DFT results

## Ru/o-Hf0.5Zr0.5O2/Ru stack in short circuit ((111)-oriented Pca2_1 film, (0001)-oriented metal), 6 cation planes thick, ordered alloy, hcp Ru strained to fit the film, abrupt single-domain model, polarization counted from cubic fluorite, with Ge in place of all the outermost cations at its top interface, polarized toward the top interface, at the interface that the polarization points toward
r²SCAN+rVV10 results
remark: not checked against measurements; the film became distorted at an interface; the film reconstructed here
surface density of contacts between the film's O and the electrode's Ru: 13.3 per nm²
smallest interatomic separation between film-side O and electrode-side Ru: 2.00 Å
avg. contact length, film O to electrode Ru: 2.07 Å
surface density of contacts between the film's Ge and the electrode's Ru: 15.5 per nm²
smallest interatomic separation between film-side Ge and electrode-side Ru: 2.46 Å
avg. contact length, film Ge to electrode Ru: 2.82 Å